Crystal & Symmetry & System & Functional & Result \\
\hline
Cs₂Pb₂O₃ & Cmcm & - & r2SCAN+rVV10 & net magnetic moment μ 0.00 μB/atom \\
Ba₂ZnO₃ & Cmcm & - & r²SCAN & calculated energy gap 2.28 eV \\
BaAu2S8O28 & P-1 & - & r2SCAN+rVV10 & net magnetic moment μ 0.00 μB/atom \\
LuMgIn₂ & Cmcm & - & r²SCAN & theoretical density 7.68 g/cm^3; decomposition energy (negative if stable) 57 meV/atom; cohesive energy 3.09 eV/atom; total density of states (TDOS) at EF 0.35 per eV per atom \\
LiPdPtZn & F-43m & - & r²SCAN & decomposition energy (negative if stable) -4 meV/atom; total density of states (TDOS) at EF 0.17 per eV per atom \\
MgIn₂Te₃ & Immm & wavelength: 1064, thickness: 10 & PBEsol, for the best-conducting or the mean polarisation & lowest plasmon energy (best-conducting or mean polarization) 1.36 eV \\
HgAs₂O₆ & P3̄1m & - & r²SCAN & optical dielectric constant calculated with r2SCAN 4.30 \\
In₂Ga₄O₉ & C2/c & - & r²SCAN & ΔEf -1.95 eV/atom \\